Computed values

With r2SCAN+rVV10//rev-vdW-DF2, we obtain for CCCCC adsorbed on Al/Co-terminated CoAl(110) precovered with 3.3 I per nm² (0.91 nm² cell) (remark: the same calculation in rev-vdW-DF2 missed its lab check on clean surfaces; the slab's lower magnetic state isn't used) a formation energy ΔEf with respect to gaseous CH₄ and H₂ of 10.00 eV and a ΔE_ads relative to the clean surface (positive = weaker adsorption) of 0.94 eV. With HSE06+D3(BJ), we obtain for a V_O defect in the vicinity of the interface between a-Al₂O₃ and the (001) surface of SnO (in a-Al₂O₃, 6.1 Å from interface 2, site bonded to 3 Al, EF at the SnO VBM, referenced to molecular O₂) (remark: one site in one model; not checked against measurements) an E_form(q = +1) of 6.18 eV. Calculations on interstitial C near the interface of SiO2 on the polar faces of 4H-SiC (model 3) (1.9 Å into the 4H-SiC from interface 1, the Si face, (0001), of 4H-SiC against SiO2, bonded to 1 C + 2 Si at charge +2, bonded to 4 Si at charge -2, Fermi level at the VBM of 4H-SiC, against graphite) with r2SCAN (remark: one site in one model; the defect moves or rebonds away from this site; not checked against measurements) yield an E_form(q = 0) of 5.62 eV. Calculations on an interstitial O atom near the interface of an Al₂O₃ layer on Ge(001) (0.1 Å into the amorphous Al2O3 from interface 2, the lower (001) face of Ge against Al2O3, bonded to 1 Al + 2 Ge at charge 0, bonded to 2 Ge at charge -2, Fermi level at the VBM of Ge, against O2 molecules) with HISS (remark: one site in one model; the defect moves or rebonds away from this site; not converged with the cell's size; not checked against measurements) yield an E_form(q = 0) of -2.29 eV. With r2SCAN, we obtain for interstitial O near the SiO₂/Si₀.₅Ge₀.₅(001) interface, with the Si₀.₅Ge₀.₅ strained to Si (2.4 Å into the amorphous SiO2 from interface 1, bonded to 2 Si at charge 0, bonded to 2 Si at charge -2, Fermi level at the VBM of Si0.5Ge0.5, against O2 molecules) (remark: one site in one model; the defect moves or rebonds away from this site; its depth differs with its charge; not checked against measurements) an E_form(q = -1) of 0.73 eV. With optB88-vdW//rev-vdW-DF2, we obtain for SiHCl₂ on nickel-terminated δ-Ni₂Si(100) (axes b < a < c) with a pre-existing PF₃ coverage of 2.9 per nm² (slab area 1.05 × 10⁻¹⁴ cm² per cell) (remark: the same calculation in rev-vdW-DF2 missed its lab check on clean surfaces; the layer rearranges into a higher form than its reference, and a lower one may exist) a reaction energy to form it from the gases HCl, SiH₄ and H₂ of -3.14 eV and a ΔE_ads relative to the clean surface (positive = weaker adsorption) of 0.10 eV. With r2SCAN, we obtain for an interstitial O₂ molecule in a-InGaZnO of composition In:Ga:Zn = 2:1:3 (mean for sites next to voids, Fermi energy at the conduction band edge, with respect to gaseous O₂) (remark: a learned potential made the glass; not checked against measurements, and a related check on crystals missed; without dispersion) an E_form, charge state 0 of 0.99 eV and an E_form, charge state -1 of 0.60 eV. Calculations on an O vacancy near the interface of Hf0.5Zr0.5O2/SiO2 on Si(001) (0.1 Å into the amorphous Hf0.5Zr0.5O2 from interface 2, the first interface of SiO2 with Hf0.5Zr0.5O2, at a site bonded to 1 Si + 2 Zr, Fermi level at the VBM of Si, against O2 molecules) with HSE06 (remark: one site in one model; not converged with the cell's size; not checked against measurements) yield an E_form(q = 0) of 5.49 eV and an E_form(q = -1) of 6.78 eV. With HSE06 (relaxed in HSE06), we obtain for N on O's site in amorphous Ga-Zn oxide (Ga:Zn = 1:2) (at an O site originally bonded to Ga at 1.77 Å, Zn at 1.90 Å, Zn at 1.96 Å, Fermi level at the conduction band minimum, against ½N2 and ½O2) (remark: a learned potential made the glass; not checked against measurements, and a related check on crystals missed; one site in one model) an E_form, charge state +1 of 5.50 eV, an E_form, charge state 0 of 4.58 eV and an E_form, charge state -1 of 3.78 eV. Calculations on CH3CH2C(O)CHCCCH adsorbed on Ir(100) with RPBE//rev-vdW-DF2 (remark: the same calculation in rev-vdW-DF2 missed its lab check) yield a reaction energy to form it from the gases CH₄, H₂O and H₂ of 8.84 eV. With HSE06, we obtain for hydrogen interstitial (H_i) in a-In-Mg-Zn-O with In:Mg:Zn = 3:1:2 (averaged over sites, EF = CBM, ½H₂ reference) (remark: a learned potential made the glass; not checked against measurements; some of its traps are shallow in r2SCAN, and may ionise in a larger cell) an E_form, charge state -1 of 0.59 eV. Calculations on interstitial O near the interface of amorphous HfO2 on amorphous In2O3 (1.4 Å into the amorphous In2O3 from interface 1, bonded to 2 In + 1 O at charge +2, bonded to 4 In at charge -2, Fermi level at the VBM of amorphous In2O3, against O2 molecules) with r2SCAN (remark: one site in one model; its depth differs with its charge; not checked against measurements) yield an E_form(q = +1) of 0.51 eV. Calculations on one added water molecule (whole or as two hydroxyls) in amorphous In-Ga oxide (In:Ga = 1:5) (at a site beside a void where it rests at charge 0 as two hydroxyls, with O bonded to Ga at 1.92 Å, In at 2.15 Å, and O bonded to Ga at 1.95 Å, In at 2.18 Å, Fermi level at the conduction band minimum, against water vapour) with HISS (remark: a learned potential made the glass; not checked against measurements, and a related check on crystals missed; without dispersion; one site in one model; includes a lasting rearrangement of the glass) yield an E_form, charge state 0 of -0.68 eV. With HSE06, we obtain for substitutional zinc (Zn_Al) near the interface in an amorphous Al₂O₃-on-InGaZnO₄ stack, both layers amorphous (5.0 Å into the amorphous Al2O3 from interface 1, at a site bonded to 5 O, Fermi level at the VBM of amorphous InGaZnO4, against hcp Zn and fcc Al) (remark: one site in one model; not converged with the cell's size; a hybrid's energy for a metal is a doubtful reference; not checked against measurements) an E_form(q = -1) of 7.77 eV. With HSE06, we obtain for an As vacancy near the interface of Al2O3 on In0.5Ga0.5As(110) (5.0 Å into the In0.5Ga0.5As from interface 1, the upper (110) face of In0.5Ga0.5As against Al2O3, at a site bonded to 2 Ga + 2 In, Fermi level at the VBM of In0.5Ga0.5As, against grey As) (remark: one site in one model; not checked against measurements) an E_form(q = 0) of 2.97 eV. With r2SCAN, we obtain for F_i in low-density a-InGaZnO₄ (ρ = 4.75 g/cm³) (site where it relaxes to a fluoride ion in charge state -1, F coordinated to two In atoms at 2.10 and 2.23 Å, EF at the CBM, relative to ½F₂) (remark: a learned potential made the glass; not checked against measurements; one site in one model; includes a lasting rearrangement of the glass) an E_form, charge state -1 of -3.72 eV. Calculations on SiH₃SiHSiH₃ on the Co/Si-terminated (100) surface of CoSi at an initial PF₃ coverage of 4.3 nm⁻² (slab area 1.17 × 10⁻¹⁴ cm² per cell) with r2SCAN+rVV10//rev-vdW-DF2 (remark: the same calculation in rev-vdW-DF2 missed its lab check on clean surfaces; an adsorbate has partly split; the slab's lower magnetic state isn't used) yield a formation energy ΔEf with respect to gaseous SiH₄ and H₂ of -1.00 eV and a ΔE_ads relative to the clean surface (positive = weaker adsorption) of 2.95 eV. Calculations on cyclo[CH(SiH)CHCHCHCH] adsorbed on Si/Ti-terminated C54-TiSi2(131) (axes a < b < c) with r2SCAN+rVV10//rev-vdW-DF2 (remark: the same calculation in rev-vdW-DF2 missed its lab check; some starts fell apart, so it may be short-lived) yield a reaction energy to form it from the gases SiH₄, CH₄ and H₂ of 4.51 eV. With rev-vdW-DF2, we obtain for Ir(CH₂CHCH) adsorbed on an IrSi(011) slab (axes b < a < c), Si-terminated and precovered with 2.5 Cl per nm² (slab area 1.57 × 10⁻¹⁴ cm² per cell) (remark: this method missed its lab check on clean surfaces) a formation energy E_f with respect to solid iridium and gaseous CH₄ and H₂ of 3.15 eV and a ΔE_ads relative to the clean surface (positive = weaker adsorption) of -0.08 eV. With r2SCAN, we obtain for a single O vacancy in the near-interface region of an amorphous Al₂O₃/(2̄01)-oriented β-Ga₂O₃ structure (1.1 Å into the β-Ga2O3 from interface 1, at a site bonded to 3 Ga, Fermi level at the VBM of β-Ga2O3, against O2 molecules) (remark: one site in one model; not checked against measurements) an E_form(q = +1) of 3.23 eV and an E_form(q = 0) of 4.37 eV. With HSE06, we obtain for N on O's site near the interface of amorphous Al2O3 on amorphous InGa3Zn2O8 (0.7 Å into the amorphous Al2O3 from interface 1, at a site bonded to 3 Al, Fermi level at the VBM of amorphous InGa3Zn2O8, against N2 molecules and O2 molecules) (remark: one site in one model; includes a wider rearrangement of the stack; not checked against measurements) an E_form(q = +2) of 2.18 eV. With r2SCAN, we obtain for near-interfacial nitrogen vacancy in the Al₂O₃/Al₀.₂₅Ga₀.₇₅N(0001) system (3.5 Å into the Al0.25Ga0.75N from interface 2, the N face, (000-1), of Al0.25Ga0.75N against Al2O3, at a site bonded to 4 Ga, Fermi level at the VBM of Al0.25Ga0.75N, against N2 molecules) (remark: one site in one model; not checked against measurements) an E_form(q = +2) of 1.04 eV, an E_form(q = +1) of 1.39 eV, an E_form(q = 0) of 4.07 eV and an E_form(q = -1) of 6.81 eV. With r2SCAN+rVV10//rev-vdW-DF2, we obtain for HfHCpCl adsorbed on Hf/N-terminated HfN(100) (remark: the same calculation in rev-vdW-DF2 missed its lab check) a ΔEf [Hf(s), CH₄(g), HCl(g), H₂(g) reference] of 1.09 eV. Calculations on atomic O adsorbed on Ru(0001) precovered with 2.9 CH2CHCH2 per nm² (1.02 nm² cell) with r2SCAN+rVV10//rev-vdW-DF2 (remark: the same calculation in rev-vdW-DF2 missed its lab check on clean surfaces) yield a formation energy ΔEf with respect to gaseous H₂O and H₂ of -0.67 eV and a ΔE_ads relative to the clean surface (positive = weaker adsorption) of 0.05 eV.